Calculated properties

According to r2SCAN+rVV10//rev-vdW-DF2, the bond-breaking step (CH₃)₂NNH₂* → CH₃N(CH₂)NH₂* + hydrogen adatom on ruthenium (0001) with a preadsorbed C₂H₅ density of 4.9 nm⁻² (A = 1.02 nm²) (remark: the same calculation in rev-vdW-DF2 missed its lab check on clean surfaces' barriers; the layer has a lower arrangement that the search missed; the search may have missed a lower arrangement of the layer; any barrier to entering the layer is left out) has an Ea,app (from the gas-phase reactant) of -0.31 eV.
According to r2SCAN+rVV10//rev-vdW-DF2, the reaction IrCp(CO)2* → Ir(cyclo[CCHCHCHCH])(CO)2* + H* on Ir(111) precovered with 1.9 (Cp) per nm² (A = 1.61 nm²) (remark: the same calculation in rev-vdW-DF2 missed its lab check on clean surfaces' barriers; the layer has a lower arrangement that the search missed) has an Ea,app (from the gas-phase reactant) of -3.09 eV and a TS energy shift, covered minus clean surface, gas-referenced of 0.37 eV.
According to optB88-vdW//rev-vdW-DF2, the reaction Mo(CH2CHCH2)Cp(CO)2* → Mo(CH2CHCH2)Cp(CO)* + CO* on Mo(110) precovered with 9.1 CO per nm² (A = 1.75 nm²) (remark: the same calculation in rev-vdW-DF2 missed its lab check on clean surfaces' barriers; any barrier to entering the layer is left out) has an Ea,app (from the gas-phase reactant) of -1.07 eV.
According to rev-vdW-DF2, the reaction HI* → H* + I* on Rh(111) precovered with 1.3 hfac per nm² (1.57 nm² cell, hfac: hexafluoroacetylacetonate) (remark: this method missed its lab check on clean surfaces' barriers; any barrier to entering the layer is left out; the saddle is mainly another motion than the bond's breaking) has an Ea,app (from the gas-phase reactant) of -0.96 eV.